When VLi2Se2 (P-4m2) (P-4m2-type order, 33% pairs of dissimilar atoms) is calculated with PET-OMat-S (machine-learned potential), the configurational energy relative to the ordered P-4m2 structure containing 67% unlike pairs is 56.57 meV atom⁻¹. When Li2CuS2 (P-4m2) (P-4m2 order with 33% unlike pairs) is calculated with PET-OMAD-S (machine-learned potential), the configurational energy relative to the ordered P-4m2 structure containing 67% unlike pairs is 73.34 meV atom⁻¹. We ran SevenNet-0 (machine-learned potential) on NbLi2Se2 (P-4m2) (P-4m2-type order, 33% pairs of dissimilar atoms) (remark: doubtful: it relaxed to a cell whose proportions differ from the given one's by over 8%) and found that its configurational energy relative to the ordered P-4m2 structure containing 67% unlike pairs is 57.14 meV atom⁻¹.